(001) FeTi2S4 surface in C2/m, 10.0 Å film by DFT (PBEsol) (remark: doubtful: it includes the strain energy of another functional's geometry) => surface formation energy 1.76 J/m2
beta-Si3N4 in P63/m, (0001) surface, 4.4 Å film by PET-MAD-S 1.6+D3(BJ) (machine-learned potential) => surface formation energy 3.34 J/m2 [experiment: Si3N4 (phase not stated): mean surface energy 1.8 J/m² (powder, clean, not oxidised)]
(0001) hexagonal close-packed Ag surface, 7.0 Å film by EAM (force field) => surface formation energy 0.85 J/m2 [experiment: Ag (Fm-3m): mean surface energy 1.14 J/m² (crystal-vapour)]
(11-20) hexagonal CdTe surface, 9.3 Å film by RPBE+D3 (remark: doubtful: it includes the strain energy of another functional's geometry) => surface formation energy 0.24 J/m2
(101) Zr2Ga surface in I4/mcm, 10.5 Å film by r2SCAN meta-GGA (remark: doubtful: it includes the strain energy of another functional's geometry) => surface formation energy 1.81 J/m2
(001) CoFe surface in Imma, 7.9 Å film by EAM (force field) => surface formation energy 1.77 J/m2
rutile TiO2 in P42/mnm, (100) surface, 4.6 Å film by SevenNet-l3i5 (machine-learned potential) => surface formation energy 0.59 J/m2 [experiment: TiO2 (rutile, P42/mnm): mean surface energy 2.2 J/m² (anhydrous surface)]
(110) ordered Ta0.75Nb0.25C surface in P4/mmm, 6.7 Å film by PET-MAD-S 1.6 (machine-learned potential) => surface formation energy 1.57 J/m2
Au in I4/mmm, (100) surface, 11.9 Å film by DFT-LDA => surface formation energy 1.55 J/m2 [experiment: Au (Fm-3m): mean surface energy 1.4 J/m² (solid-vapor)]
(001) Cd surface in I4/mmm, 10.1 Å film by PET-OMAD-S (machine-learned potential) => surface formation energy 0.89 J/m2 [experiment: Cd (phase not stated): mean surface energy 0.67 J/m² (573 K)]
(110) zincblende CuCl surface in F-43m, 5.6 Å film by DFT-LDA (remark: doubtful: it includes the strain energy of another functional's geometry) => surface formation energy 0.13 J/m2
NbMo in Cmmm, (100) surface, 4.8 Å film by DFT (PBE) => surface formation energy 2.96 J/m2
(100) AlPO4 surface in I-4, 7.6 Å film by DFT (PBE) (remark: doubtful: it includes the strain energy of another functional's geometry) => surface formation energy 1.02 J/m2
(11-20) ordered InP0.5As0.5 surface in P3m1, 4.2 Å film by revPBE (remark: doubtful: it includes the strain energy of another functional's geometry) => surface formation energy 0.34 J/m2
(11-20) hexagonal CsMgCl3 surface in P63/mmc, 11.2 Å film by PET-MAD-S 1.6 (machine-learned potential) => surface formation energy 0.21 J/m2
(100) ε-HfH2 surface in I4/mmm, 6.9 Å film by PET-MAD-S 1.6 (machine-learned potential) => surface formation energy 2.02 J/m2